crystal; symmetry; case; functional; remark; result
polar orthorhombic (Pca21) HfO2 with Sr on 3.12% of the cation sites and compensating vacancies on 1.56% of the O sites; -; (111) film at +2% biaxial strain, one quasi-random Hf31SrO63 cell, single domain, axis 1 the long one and 3 along the polarization as counted from fluorite; r2SCAN+rVV10; not checked against measurements; "33 component of the piezoelectric stress tensor e -1.37 C/m2; 31 component of the piezoelectric stress tensor e -2.28 C/m2; 32 component of the piezoelectric stress tensor e -1.69 C/m2; 15 component of the piezoelectric stress tensor e -0.45 C/m2; 24 component of the piezoelectric stress tensor e 0.51 C/m2"
substitutional Ir on the Al site at the Σ3 (112)[1-10] symmetric tilt grain boundary of CsCl-type IrAl; -; one antisite atom per 0.88 nm²; PBEsol; not checked against measurements; Rice-Wang Δ(2γ_int) per antisite atom, negative if embrittling, with the antisite atom at its most stable site on either fracture surface 0.58 eV
W in place of one Si atom 2.7 Å below the Si-terminated hexagonal MoSi2(10-11) surface; -; -; BEEF-vdW on rescaled rev-vdW-DF2 geometries; the same calculation in rev-vdW-DF2 missed its lab check on pure metals; "W-for-Si substitution energy vs. solid tungsten and silicon 2.01 eV; E_seg (vs. equivalent site 4.5 Å deep, negative when this site is preferred) -0.50 eV"
RhHg2; P4/mmm, No. 123; r2SCAN structure; PBEsol; -; Fermi velocity averaged over the Fermi surface 8.51 ×10⁵ m/s
rock salt AlN with Mg on 16.7% of the cation sites and Si on 16.7% of the cation sites; -; stress-free, one quasi-random Al32Mg8Si8N48 cell; r²SCAN; not checked against measurements; a lattice parameter 4.052 Å
Cu; Fm-3m; under a constant hydrostatic tension of 2 GPa, in tension along [100], other stresses relaxed, stress and strain counted from the hydrostatic state; r²SCAN; past the first instability in r2SCAN; "length of the most stretched Cu–Cu bond at 25.6% tensile strain 2.820 Å; length of the most stretched Cu–Cu bond at 26.2% tensile strain 2.829 Å; length of the most stretched Cu–Cu bond at 27.5% tensile strain 2.846 Å; length of the most stretched Cu–Cu bond at 30% tensile strain 2.880 Å; length of the most stretched Cu–Cu bond at 32.5% tensile strain 2.915 Å; length of the most stretched Cu–Cu bond at 35% tensile strain 2.951 Å"
Ir(EtCp)(chd) adsorbed on Ir(211) precovered with 1.6 (EtCp) per nm²; -; 1.82 nm² cell, chd: 1,3-cyclohexadiene; RPBE//rev-vdW-DF2; "the same calculation in rev-vdW-DF2 missed its lab check on clean surfaces; it binds differently on the clean surface"; adsorption energy relative to that on the clean surface (positive = destabilized) 3.08 eV
gaseous RuCpEt⁻; -; doublet, anion of: (cyclopentadienyl)(ethyl)ruthenium; r2SCAN-D4//ωB97X-D3(BJ); -; E_elec(S = 3/2) − E_elec(S = 1/2) 0.63 eV
aqueous conversion of [Sn(CH3N5)(OH)(H2O)2]⁺ (distorted seesaw, singlet, ligand bound by 1 ring N, protonated at ring N) to [Sn(CH2N5)(H2O)4]⁺ (square pyramidal, singlet, ligand bound by 1 ring N); -; "balanced by liquid water; ligand, in any protonation state: 5-aminotetrazolate"; ωB97M-V/SMD//B3LYP-D4 with no outer waters; not checked against measurements; standard-state Gibbs free energy change (25 °C) 31.2 kJ/mol
bare α-Al2O3 (0001) substrate; -; "B atom (in BCl2; bonded to 2 Cl, and to 2 O of the surface) of reacted BCl3 (split into BCl2 (on Al and O) and Cl (on Al)), coverage 0.73 per nm²"; r2SCAN+rVV10; other products may be lower; "smallest bond length d(B–Cl) 1.97 Å; d_max(B–Cl) 2.03 Å; smallest r(B–O) to a substrate atom 1.40 Å; max. B-O bond length (adsorbate-substrate) 1.46 Å; Δz above the uppermost heavy atom of the adsorbate-free surface 1.2 Å"
silicon oxycarbide (amorphous, 9 at% C, 0 at% H, model formula Si42C10O64); -; one H2O molecule; transition-state theory on r2SCAN+rVV10; "not checked against measurements; the glass is a bond-switching model; may hold only below about 10^1 Pa; for the intact gas, which may also react with the glass; uncertain by an order of magnitude or more; a real film may be far more permeable; in some cells the gas only turns or shifts at the saddle, or the top is approximate, as no saddle converged"; median log10 gas permeability over 5 cells (mol·m⁻¹·s⁻¹·Pa⁻¹, dilute limit, 25 °C) -16.5
formation of [Cr(OH)(H2O)4]⁺(aq) from [Cr(H2O)6]²⁺(aq) with release of H⁺ and H2O into solution; -; -; PBE0-D3(BJ)/SMD//B3LYP-D4 with no outer waters and a literature proton hydration energy; "the same calculation in ωB97M-V/SMD missed its lab check; the method's mean absolute error on like measurements is 4.1 log units"; pK_a at 25 °C 6.8
periclase (MgO); -; N in an interstitial position; r2SCAN with HSE06 band edges; "a lower state may be missing; the host's gap may be too narrow"; "(+/0) defect level above the top of the valence band 2.48 eV; (+/0) defect level below the bottom of the conduction band 4.06 eV; (0/−) defect level above the top of the valence band 3.94 eV; (0/−) defect level below the bottom of the conduction band 2.60 eV"
the reaction SiI* → I* + Si* on Ru/Si-terminated CsCl-type RuSi(110); -; -; r2SCAN+rVV10//rev-vdW-DF2; the same calculation in rev-vdW-DF2 missed its lab check; activation barrier relative to the adsorbed reactant 0.41 eV
an N dangling bond (backed by three Ga) near the interface of SiO2 on the polar faces of GaN; -; 1.1 Å into the GaN from interface 2, the N face, (000-1), of GaN against SiO2, Fermi level at the VBM of GaN, against H2 molecules; r²SCAN; "one site in one model; not checked against measurements"; "defect formation energy at charge 0, measured from the H-passivated configuration of the site 2.58 eV; defect formation energy at charge -1, measured from the H-passivated configuration of the site 3.78 eV"
gaseous GeOCl; -; name: chlorooxogermanium; B2GP-PLYP-D3(BJ)//ωB97X-D3(BJ); not checked against measurements; "vertical ionization potential 10.57 eV; adiabatic ionisation potential (AIP) 9.15 eV; vertical EA 3.28 eV; adiabatic electron affinity 3.71 eV; vertical detachment energy of the anion 4.12 eV"